r²SCAN+rVV10 predicts that PbBiTh4N4 in Cmmm has a mass density of 9.98 g/cc, a formation energy with respect to competing phases of -5 meV per atom, an E_coh of 6.69 eV per atom and a N(EF) of 0.25 per eV per atom.

r2SCAN predicts that Na2PdTe in P6_3/mmc has a formation energy per atom of -0.66 eV per atom.